Calculated properties

With transition-state theory on r²SCAN+rVV10 (no better than guessing on published processes), we obtain for the initial uptake of ZrCl4 after the inhibitor butanethiol (100 Pa; a layer with a one-molecule gap in each cell wherever it stays) on bare TiN(100) versus amorphous SiO2 with 4.1 OH per nm² (precursor at 10 Pa) (remark: this method missed its lab check on sticking probabilities; first steps on ideal surfaces, not a film's selectivity; one patch of a glass that a learned potential made; the slab has a lower form; this approach missed its lab check on selectivity; uptake on TiN(100) is rough) a log₁₀ of the uptake selectivity ratio, TiN(100) over SiO₂, at 150 °C of -14.3, a log₁₀ of the uptake selectivity ratio, TiN(100) over SiO₂, at 250 °C of -12.5 and a log₁₀ of the uptake selectivity ratio, TiN(100) over SiO₂, at 350 °C of -11.3.